Simulation summary

DFT (PBE) predicts that tetragonal strontium tin oxide (#140) (at 7.5 GPa) has a ΔH relative to Pm-3m of -43.59 meV per atom.